DFT-r2SCAN run on a-InGaZnO (In:Ga:Zn = 2:1:3), O atom (neighbours Zn at 1.89 Å (which has 4 O), Zn at 1.91 Å (4 O), In at 2.19 Å (6 O), Zn at 2.45 Å (5 O); 3.4 Å from the defect) at an O vacancy holding one H (charge 0; as H on metal; the missing O was bonded to 1 In and 2 Zn; nearest metals Zn at 1.9 Å, In at 2.2 Å, Zn at 2.2 Å, In at 2.8 Å and Zn at 3.1 Å) (remark: not checked against measurements; a learned potential made the glass; it may ionize in a larger cell; this form is never the stable one in HSE06) finished: isotropic ¹⁷O hyperfine coupling = -29.3 MHz, principal ¹⁷O hyperfine value (smallest in size) = -22.0 MHz, principal ¹⁷O hyperfine value (middle in size) = -22.1 MHz, principal ¹⁷O hyperfine value (largest in size) = -43.9 MHz
HSE06 on r²SCAN geometries run on amorphous In-Zn-O with In:Zn = 1:1, O atom (neighbours Zn at 1.87 Å (which has 2 O), Zn at 1.92 Å (4 O), In at 2.11 Å (6 O); 3.26 Å from the defect) at an O vacancy holding one H (charge 0; as H on metal; the missing O was bonded to 1 In and 2 Zn; nearest metals Zn at 1.8 Å, Zn at 1.9 Å, In at 2.7 Å, Zn at 3.2 Å and Zn at 3.7 Å) (remark: not checked against measurements; a learned potential made the glass; this form is never the stable one in HSE06) finished: isotropic ¹⁷O hyperfine coupling = -18.1 MHz, principal ¹⁷O hyperfine value (smallest in size) = -10.9 MHz, principal ¹⁷O hyperfine value (middle in size) = -10.9 MHz, principal ¹⁷O hyperfine value (largest in size) = -32.5 MHz
LAK on r²SCAN geometries run on amorphous In-Ga-O with In:Ga = 3:1, O atom (neighbours In at 2.13 Å (which has 6 O), In at 2.17 Å (5 O), In at 2.19 Å (5 O), In at 2.27 Å (6 O); 3.29 Å from the defect) at an O vacancy with one H 3.2 Å away (charge 0; as H on metal; the missing O was bonded to 4 In; the metals nearest to the vacant site are In at 1.9 Å, In at 2.0 Å, In at 2.4 Å, In at 3.8 Å and In at 3.8 Å) (remark: not checked against measurements; a learned potential made the glass; it may ionize in a larger cell; this form is never the stable one in HSE06) finished: isotropic ¹⁷O hyperfine coupling = -50.2 MHz, principal ¹⁷O hyperfine value (smallest in size) = -43.2 MHz, principal ¹⁷O hyperfine value (middle in size) = -43.4 MHz, principal ¹⁷O hyperfine value (largest in size) = -63.9 MHz
DFT-r2SCAN run on amorphous In-Zn-O with In:Zn = 1:3, O atom (neighbours Zn at 1.91 Å (which has 4 O), Zn at 1.93 Å (4 O), Zn at 1.96 Å (3 O), Zn at 2.01 Å (4 O); 5.97 Å from the defect) at an O vacancy holding one H (charge 0; as H on metal; the missing O was bonded to 4 Zn; nearest metals Zn at 1.9 Å, Zn at 2.1 Å, Zn at 2.1 Å, Zn at 2.7 Å and Zn at 3.3 Å) (remark: not checked against measurements; a learned potential made the glass; the structure isn't a minimum in HSE06; it may ionize in a larger cell; this form is never the stable one in HSE06) finished: isotropic ¹⁷O hyperfine coupling = -31.0 MHz, principal ¹⁷O hyperfine value (smallest in size) = -24.7 MHz, principal ¹⁷O hyperfine value (middle in size) = -25.1 MHz, principal ¹⁷O hyperfine value (largest in size) = -43.1 MHz
LAK on r²SCAN geometries run on amorphous In-Ga-O with In:Ga = 1:1, O atom (neighbours Ga at 1.91 Å (which has 4 O), In at 2.05 Å (4 O), In at 2.19 Å (5 O); 3.4 Å from the defect) at an O vacancy with one H 3.4 Å away (charge 0; as H on metal; the missing O was bonded to 3 In and 1 Ga; the metals nearest to the vacant site are In at 1.6 Å, Ga at 2.2 Å, In at 2.3 Å, In at 3.3 Å and Ga at 3.6 Å) (remark: not checked against measurements; a learned potential made the glass; this form is never the stable one in HSE06) finished: isotropic ¹⁷O hyperfine coupling = -40.0 MHz, principal ¹⁷O hyperfine value (smallest in size) = -28.4 MHz, principal ¹⁷O hyperfine value (middle in size) = -28.6 MHz, principal ¹⁷O hyperfine value (largest in size) = -63.1 MHz
DFT-r2SCAN run on a-InGaZnO (In:Ga:Zn = 5:1:6), O atom (neighbours Zn at 1.83 Å (which has 3 O), Zn at 1.89 Å (4 O), Zn at 2.00 Å (4 O); 2.74 Å from the defect) at an O vacancy (charge +1; the missing O was bonded to 2 In and 2 Zn; nearest metals Zn at 2.1 Å, In at 2.1 Å, Zn at 2.2 Å, In at 2.3 Å and Ga at 3.7 Å) (remark: not checked against measurements; a learned potential made the glass; the structure isn't a minimum in HSE06; it may ionize in a larger cell; this form is never the stable one in HSE06) finished: isotropic ¹⁷O hyperfine coupling = -47.0 MHz, principal ¹⁷O hyperfine value (smallest in size) = -40.9 MHz, principal ¹⁷O hyperfine value (middle in size) = -41.3 MHz, principal ¹⁷O hyperfine value (largest in size) = -58.9 MHz
HSE06 on r²SCAN geometries run on amorphous In-Zn-O with In:Zn = 1:2, O atom (neighbours Zn at 2.00 Å (which has 3 O), In at 2.14 Å (5 O), In at 2.22 Å (5 O), Zn at 2.23 Å (5 O), Zn at 2.24 Å (5 O); 2.85 Å from the defect) at an O vacancy with one H 2.7 Å away (charge 0; as H on metal; the missing O was bonded to 1 In and 3 Zn; the metals nearest to the vacant site are Zn at 1.8 Å, Zn at 1.9 Å, Zn at 1.9 Å, In at 2.6 Å and In at 2.9 Å) (remark: not checked against measurements; a learned potential made the glass; it may ionize in a larger cell; this form is never the stable one in HSE06) finished: isotropic ¹⁷O hyperfine coupling = -39.0 MHz, principal ¹⁷O hyperfine value (smallest in size) = -30.9 MHz, principal ¹⁷O hyperfine value (middle in size) = -31.1 MHz, principal ¹⁷O hyperfine value (largest in size) = -55.1 MHz
DFT-r2SCAN run on amorphous In-Ga-O with In:Ga = 1:2, O atom (neighbours Ga at 1.86 Å (which has 3 O), Ga at 1.86 Å (5 O), In at 2.17 Å (5 O); 2.96 Å from the defect) at an O vacancy with one H 2.5 Å away (charge 0; as H on metal; the missing O was bonded to 1 In and 3 Ga; the metals nearest to the vacant site are Ga at 1.8 Å, Ga at 2.0 Å, Ga at 2.3 Å, In at 2.6 Å and Ga at 3.2 Å) (remark: not checked against measurements; a learned potential made the glass; this form is never the stable one in HSE06) finished: isotropic ¹⁷O hyperfine coupling = -41.0 MHz, principal ¹⁷O hyperfine value (smallest in size) = -33.9 MHz, principal ¹⁷O hyperfine value (middle in size) = -34.1 MHz, principal ¹⁷O hyperfine value (largest in size) = -55.0 MHz
LAK on r²SCAN geometries run on amorphous In-Zn-O with In:Zn = 1:5, O atom (neighbours Zn at 1.81 Å (which has 3 O), Zn at 1.91 Å (4 O), Zn at 1.95 Å (4 O); 3.3 Å from the defect) at an O vacancy with one H 2.0 Å away (charge 0; as H on metal; the missing O was bonded to 4 Zn; the metals nearest to the vacant site are Zn at 1.9 Å, Zn at 1.9 Å, Zn at 2.3 Å, Zn at 2.4 Å and Zn at 3.4 Å) (remark: not checked against measurements; a learned potential made the glass; it may ionize in a larger cell; this form is never the stable one in HSE06) finished: isotropic ¹⁷O hyperfine coupling = -21.3 MHz, principal ¹⁷O hyperfine value (smallest in size) = -15.9 MHz, principal ¹⁷O hyperfine value (middle in size) = -16.0 MHz, principal ¹⁷O hyperfine value (largest in size) = -32.0 MHz
HSE06 on r²SCAN geometries run on amorphous Ga-Zn oxide (Ga:Zn = 1:1), O atom (neighbours Ga at 1.93 Å (which has 4 O), Zn at 1.99 Å (4 O), Ga at 2.06 Å (3 O), Ga at 2.19 Å (5 O); 3.43 Å from the defect) at an O vacancy holding one H (charge 0; as H on metal; the missing O was bonded to 2 Ga and 1 Zn; nearest metals Ga at 1.8 Å, Ga at 1.8 Å, Ga at 3.5 Å, Zn at 3.6 Å and Zn at 3.6 Å) (remark: not checked against measurements; a learned potential made the glass; this form is never the stable one in HSE06) finished: isotropic ¹⁷O hyperfine coupling = -113 MHz, principal ¹⁷O hyperfine value (smallest in size) = -98.0 MHz, principal ¹⁷O hyperfine value (middle in size) = -99.0 MHz, principal ¹⁷O hyperfine value (largest in size) = -143 MHz
DFT-r2SCAN run on low-density non-crystalline InGaZnO4 (mass density 4.75 g/cm³), O atom (neighbours Ga at 1.85 Å (which has 3 O), Ga at 1.90 Å (4 O), Zn at 2.07 Å (4 O); 3.34 Å from the defect) at an O vacancy holding one H (charge 0; as H on metal; the missing O was bonded to 2 In, 1 Ga and 1 Zn; nearest metals In at 1.9 Å, In at 2.5 Å, Zn at 2.6 Å, Ga at 2.9 Å and Zn at 3.4 Å) (remark: not checked against measurements; a learned potential made the glass; it may ionize in a larger cell; this form is never the stable one in HSE06) finished: isotropic ¹⁷O hyperfine coupling = -91.0 MHz, principal ¹⁷O hyperfine value (smallest in size) = -81.0 MHz, principal ¹⁷O hyperfine value (middle in size) = -82.0 MHz, principal ¹⁷O hyperfine value (largest in size) = -109 MHz
HSE06 on r²SCAN geometries run on amorphous In-Ga-O with In:Ga = 1:5, O atom (neighbours Ga at 1.85 Å (which has 4 O), Ga at 1.95 Å (5 O), In at 2.13 Å (3 O); 2.87 Å from the defect) at an O vacancy (charge +1; the missing O was bonded to 1 In and 2 Ga; nearest metals In at 2.1 Å, Ga at 2.2 Å, Ga at 2.4 Å, Ga at 2.8 Å and Ga at 2.8 Å) (remark: not checked against measurements; a learned potential made the glass; this form is never the stable one in HSE06) finished: isotropic ¹⁷O hyperfine coupling = -120 MHz, principal ¹⁷O hyperfine value (smallest in size) = -106 MHz, principal ¹⁷O hyperfine value (middle in size) = -106 MHz, principal ¹⁷O hyperfine value (largest in size) = -147 MHz
HSE06 on r²SCAN geometries run on a-InGaZnO (In:Ga:Zn = 1:1:4), O atom (neighbours Ga at 1.85 Å (which has 4 O), Ga at 1.86 Å (3 O), Zn at 1.99 Å (5 O); 2.97 Å from the defect) at an O vacancy holding one H (charge 0; as H on metal; the missing O was bonded to 1 Ga and 2 Zn; nearest metals Zn at 1.7 Å, Ga at 1.8 Å, Zn at 2.1 Å, Zn at 3.1 Å and Zn at 3.2 Å) (remark: not checked against measurements; a learned potential made the glass; it may ionize in a larger cell; this form is never the stable one in HSE06) finished: isotropic ¹⁷O hyperfine coupling = -56.8 MHz, principal ¹⁷O hyperfine value (smallest in size) = -48.2 MHz, principal ¹⁷O hyperfine value (middle in size) = -48.5 MHz, principal ¹⁷O hyperfine value (largest in size) = -73.5 MHz
HSE06 on r²SCAN geometries run on amorphous In-Ga-Zn oxide (In:Ga:Zn = 1:3:6), O atom (neighbours Ga at 1.82 Å (which has 3 O), Zn at 2.06 Å (5 O), In at 2.10 Å (5 O); 3.1 Å from the defect) at an O vacancy holding one H (charge 0; as H on metal; the missing O was bonded to 1 In, 2 Ga and 1 Zn; nearest metals Zn at 1.7 Å, Ga at 1.9 Å, Ga at 2.3 Å, In at 2.7 Å and Ga at 3.2 Å) (remark: not checked against measurements; a learned potential made the glass; it may ionize in a larger cell; this form is never the stable one in HSE06) finished: isotropic ¹⁷O hyperfine coupling = -75.2 MHz, principal ¹⁷O hyperfine value (smallest in size) = -64.7 MHz, principal ¹⁷O hyperfine value (middle in size) = -65.4 MHz, principal ¹⁷O hyperfine value (largest in size) = -95.4 MHz
HSE06 on r²SCAN geometries run on a-InGaZnO (In:Ga:Zn = 1:2:1), O atom (neighbours Ga at 1.92 Å (which has 4 O), In at 2.14 Å (4 O), In at 2.17 Å (6 O); 1.97 Å from the defect) at an O vacancy with one H 3.7 Å away (charge 0; as H on metal; the missing O was bonded to 1 In and 2 Ga; the metals nearest to the vacant site are In at 1.7 Å, Ga at 1.8 Å, In at 2.7 Å, Ga at 2.8 Å and Ga at 3.2 Å) (remark: not checked against measurements; a learned potential made the glass; it may ionize in a larger cell; this form is never the stable one in HSE06) finished: isotropic ¹⁷O hyperfine coupling = -71.0 MHz, principal ¹⁷O hyperfine value (smallest in size) = -54.0 MHz, principal ¹⁷O hyperfine value (middle in size) = -55.0 MHz, principal ¹⁷O hyperfine value (largest in size) = -103 MHz
LAK on r²SCAN geometries run on a-InGaZnO (In:Ga:Zn = 2:3:1), O atom (neighbours Ga at 1.80 Å (which has 3 O), Ga at 1.81 Å (4 O); 3.23 Å from the defect) at an O vacancy holding one H (charge 0; as H on metal; the missing O was bonded to 2 In, 1 Ga and 1 Zn; nearest metals In at 2.0 Å, Zn at 2.2 Å, Ga at 2.4 Å, In at 2.9 Å and Ga at 3.5 Å) (remark: not checked against measurements; a learned potential made the glass; it may ionize in a larger cell; this form is never the stable one in HSE06) finished: isotropic ¹⁷O hyperfine coupling = -31.0 MHz, principal ¹⁷O hyperfine value (smallest in size) = -20.3 MHz, principal ¹⁷O hyperfine value (middle in size) = -20.6 MHz, principal ¹⁷O hyperfine value (largest in size) = -52.1 MHz
LAK on r²SCAN geometries run on amorphous In-Zn-O with In:Zn = 2:1, O atom (neighbours Zn at 1.94 Å (which has 4 O), In at 2.05 Å (3 O), In at 2.14 Å (5 O); 4.84 Å from the defect) at an O vacancy holding one H (charge 0; as H on metal; the missing O was bonded to 2 In and 2 Zn; nearest metals Zn at 1.8 Å, Zn at 2.1 Å, In at 2.5 Å, In at 2.8 Å and In at 3.1 Å) (remark: not checked against measurements; a learned potential made the glass; it may ionize in a larger cell; this form is never the stable one in HSE06) finished: isotropic ¹⁷O hyperfine coupling = -62.8 MHz, principal ¹⁷O hyperfine value (smallest in size) = -51.1 MHz, principal ¹⁷O hyperfine value (middle in size) = -51.9 MHz, principal ¹⁷O hyperfine value (largest in size) = -85.4 MHz
LAK on r²SCAN geometries run on amorphous In-Ga-Zn oxide (In:Ga:Zn = 4:1:1), O atom (neighbours In at 2.11 Å (which has 5 O), In at 2.11 Å (4 O), In at 2.13 Å (6 O), Zn at 2.23 Å (3 O); 2.64 Å from the defect) at an O vacancy with one H 2.9 Å away (charge 0; as H on metal; the missing O was bonded to 3 In and 1 Zn; the metals nearest to the vacant site are In at 2.1 Å, In at 2.2 Å, Zn at 2.3 Å, In at 2.3 Å and In at 3.6 Å) (remark: not checked against measurements; a learned potential made the glass; it may ionize in a larger cell; this form is never the stable one in HSE06) finished: isotropic ¹⁷O hyperfine coupling = -87.0 MHz, principal ¹⁷O hyperfine value (smallest in size) = -79.0 MHz, principal ¹⁷O hyperfine value (middle in size) = -79.0 MHz, principal ¹⁷O hyperfine value (largest in size) = -101 MHz
LAK on r²SCAN geometries run on amorphous Ga-Zn-O with Ga:Zn = 2:1, O atom (neighbours Ga at 1.90 Å (which has 3 O), Ga at 1.93 Å (5 O), Zn at 2.12 Å (4 O), Ga at 2.14 Å (5 O); 3.04 Å from the defect) at an O vacancy holding one H (charge 0; as H on metal; the missing O was bonded to 2 Ga and 2 Zn; nearest metals Ga at 1.8 Å, Ga at 2.0 Å, Zn at 2.1 Å, Zn at 2.7 Å and Zn at 2.8 Å) (remark: not checked against measurements; a learned potential made the glass; this form is never the stable one in HSE06) finished: isotropic ¹⁷O hyperfine coupling = -85.0 MHz, principal ¹⁷O hyperfine value (smallest in size) = -72.0 MHz, principal ¹⁷O hyperfine value (middle in size) = -72.0 MHz, principal ¹⁷O hyperfine value (largest in size) = -110 MHz
DFT-r2SCAN run on amorphous Ga-Zn oxide (Ga:Zn = 1:5), O atom (neighbours Zn at 1.96 Å (which has 3 O), Zn at 1.99 Å (4 O), Zn at 2.00 Å (4 O), Zn at 2.01 Å (4 O); 2.19 Å from the defect) at an O vacancy holding one H (charge 0; as H on metal; the missing O was bonded to 4 Zn; nearest metals Zn at 1.8 Å, Zn at 1.9 Å, Zn at 2.1 Å, Zn at 2.4 Å and Zn at 3.6 Å) (remark: not checked against measurements; a learned potential made the glass; this form is never the stable one in HSE06) finished: isotropic ¹⁷O hyperfine coupling = -74.0 MHz, principal ¹⁷O hyperfine value (smallest in size) = -63.0 MHz, principal ¹⁷O hyperfine value (middle in size) = -63.0 MHz, principal ¹⁷O hyperfine value (largest in size) = -97.0 MHz